With SCAN, we obtain for monoclinic Al1 As2 Ga2 In1 Sb2 in Pm, No. 6 (remark: doubtful: it includes the strain energy of another functional's geometry) a mixing energy relative to InGa3As2Sb2 and InAl3As2Sb2 in the Pm structure of 2.112 meV per atom.